First-principles data

## platinum vanadium oxide PtVO₄ (I4₁md, no. 109)
r²SCAN+U results
modulus of rigidity (G): 107 GPa
elastic modulus: 283 GPa

## As₂Ca₃Ni₆Sb₄ (Immm, no. 71)
r2SCAN meta-GGA results
modulus of rigidity (G): 31 GPa
elastic modulus: 84 GPa

## As2TeSe2 (C2/m)
HSE06 hybrid DFT results
computed band gap: 1.00 eV
lab value: As2TeSe2 (amorphous): optical gap 1.01 eV (optical absorption edge)

## gallium tin oxide Ga₄SnO₈ (C2/m, no. 12), start: r²SCAN
G0W0@r²SCAN results
smallest vertical gap minus band gap by single-shot GW on r2SCAN orbitals: 0.06 eV

## scandium aluminum nitride Sc₃₂AlN₃₂ (P4̄3m, no. 215), non-spin-polarized
r2SCAN meta-GGA results
average volume per atom: 11.4 Å^3/atom

## low-pressure BMg₃N₃
derived from HSE06, and from the study of doping limits (r²SCAN, against HSE06's band edges) results
Fermi energy range ΔEF between the two doping limits: 2.85 eV

## B3 BeTe (110), atoms: as cut
band alignment in G0W0 (on r²SCAN's bands) results
G0W0 ionization potential: 6.02 eV
G0W0 electron affinity: 2.78 eV

## Hg₂MgSSe₂ (100) (Cmc2₁, no. 36)
r²SCAN+rVV10 results
electron affinity (semilocal DFT): 5.14 eV
semilocal ionization energy: 5.96 eV

## Sc4Sn3 (I-43d)
r²SCAN+rVV10 results
ρ_calc: 5.37 g/cm³
energy above the convex hull of competing phases: 17 meV atom⁻¹
cohesive energy (E_coh): 4.65 eV/atom
density of states at the Fermi level: 0.18 per eV per atom

## potassium copper antimonide KCu₃Sb₂ (C2/m, no. 12), (205̄)-oriented surface
r2SCAN meta-GGA results
workfunction: 3.01 eV

## monoclinic O₂Zr
derived from HSE06, and from the study of self-trapping (r²SCAN, with the carrier's self-interaction removed), with any spin-orbit correction results
computed band gap (including any spin-orbit correction) minus the self-trapped hole level depth: 3.95 eV

## NOZr₃ (R3̄, no. 148)
r2SCAN meta-GGA results
ρ_calc: 6.99 g/cm³
energy above the convex hull of competing phases: 38 meV atom⁻¹
cohesive energy (E_coh): 6.89 eV/atom
density of states at the Fermi level: 0.50 per eV per atom